Calculated properties

At the r2SCAN+rVV10 level, a single Mn adatom on monolayer h-BN under 1.5% of biaxial tension shows a distance to the nearest B atom (at its lowest site) of 3.71 Å, a height above the clean surface's outermost atom (at its lowest site) of 3.45 Å, a Bader charge (at its lowest site) of 0.05 e and a magnitude of its Hirshfeld spin moment (at its lowest site) of 5.02 μB.